First-principles data

Q: What does DFT-PBE give for HgZnS2 (P2) (+2.4% uniaxial strain along [001])?
A: The hole conductivity effective mass (directional harmonic mean) is 0.772 m_e.

Task: estimate the DFT-PBE result for cubic perovskite CaHfO3 (Pm-3m) (remark: doubtful).
Answer: hole conductivity effective mass (directional harmonic mean) 1.310 m_e

Q: What does DFT (LDA) give for K2Ca2AsP (P4mm)?
A: The hole conductivity effective mass (directional harmonic mean) is 1.002 m_e, the G_Hill is 11.65 GPa, the Hill-averaged Young's modulus is 30.45 GPa, the elastic tensor component C11 is 53.24 GPa and the elastic tensor component C12 is 3.43 GPa.

Q: What does DFT-PBEsol give for Rb6ClBr5 (C2/m) (remark: doubtful)?
A: The hole conductivity effective mass (directional harmonic mean) is 1.155 m_e.

Q: What does DFT (LDA) give for Sc3GaAlN5 (Cm) (keeping the In3GaAlN5 lattice) (remark: doubtful)?
A: The hole conductivity effective mass (directional harmonic mean) is 0.744 m_e.

Task: estimate the TASK result for NaGaTe2 (I4/mcm) (at 1 GPa).
Answer: hole conductivity effective mass (directional harmonic mean) 0.504 m_e

Task: estimate the PBE+SOC result for PbZnS2 (R-3m) (remark: doubtful: the gap is so narrow that the bands may be inverted).
Answer: hole conductivity effective mass (directional harmonic mean) 0.254 m_e

Q: What does DFT-PBE give for Ba2GaVO6 (Pmm2) (remark: doubtful)?
A: The hole conductivity effective mass (directional harmonic mean) is 1.497 m_e.

Q: What does DFT (LDA) give for ZrO2 (Pca21)?
A: The hole conductivity effective mass (directional harmonic mean) is 1.913 m_e.

Task: estimate the DFT-PBEsol result for RbAgO (I4/mmm) (remark: doubtful).
Answer: hole conductivity effective mass (directional harmonic mean) 3.619 m_e

Q: What does r2SCAN+D3(BJ) give for SnSeS (P3m1) (remark: doubtful)?
A: The hole conductivity effective mass (directional harmonic mean) is 0.965 m_e.

Q: What does GLLB-SC give for SrZrO3 (Amm2) (remark: doubtful)?
A: The hole conductivity effective mass (directional harmonic mean) is 1.862 m_e.

Q: What does DFT-PBEsol give for Cu2InAlO4 (P-6m2) (at 2 GPa) (remark: doubtful: the differences between the cells may be largely numerical noise or rounding)?
A: The hole conductivity effective mass (directional harmonic mean) is 1.392 m_e.

Q: What does DFT-PBEsol give for AlGa3N4 (P3m1)?
A: The hole conductivity effective mass (directional harmonic mean) is 0.530 m_e.

Q: What does DFT-PBEsol give for ZnSnPAs (I2_12_12_1)?
A: The hole conductivity effective mass (directional harmonic mean) is 0.065 m_e, the G_Hill is 36.36 GPa, the Hill-averaged Young's modulus is 92.35 GPa, the polycrystalline Poisson's ratio ν (Hill average) is 0.270 and the aggregate compressional wave velocity VP is 4.755 km s⁻¹.

Q: What does PBE+D3(BJ) give for BiSbSeTe2 (Cm) (+1% (001) biaxial strain) (remark: doubtful: the gap is so narrow that the bands may be inverted)?
A: The hole conductivity effective mass (directional harmonic mean) is 0.096 m_e.

Q: What does rev-vdW-DF2 give for SnGe3Se3Te (Pm)?
A: The hole conductivity effective mass (directional harmonic mean) is 0.347 m_e.

Task: estimate the DFT-PBE result for Ba3ZrTi2O9 (Pmm2) (+3.6% biaxial strain in the (001) plane) (remark: doubtful).
Answer: hole conductivity effective mass (directional harmonic mean) 1.342 m_e

Task: estimate the DFT-PBEsol result for GeSc4Te7 (P-3m1).
Answer: hole conductivity effective mass (directional harmonic mean) 0.374 m_e

Q: What does DFT-PBE give for Na2TaNbO6 (R3) (+1% axial strain in the [0001] direction) (remark: doubtful)?
A: The hole conductivity effective mass (directional harmonic mean) is 3.164 m_e.

Task: estimate the DFT-PBE result for Bi2InGaO6 (P-6m2) (P = 1.5 GPa).
Answer: hole conductivity effective mass (directional harmonic mean) 1.342 m_e

Task: estimate the rSCAN result for SrAl2TiO6 (P4/mmm).
Answer: hole conductivity effective mass (directional harmonic mean) 0.666 m_e

Task: estimate the DFT-r2SCAN result for a two-dimensional structure of WSe2.
Answer: hole conductivity effective mass (directional harmonic mean) 0.432 m_e

Q: What does DFT-PBEsol give for KLaHf2O6 (Amm2) (P = 8 GPa) (remark: doubtful)?
A: The hole conductivity effective mass (directional harmonic mean) is 1.276 m_e.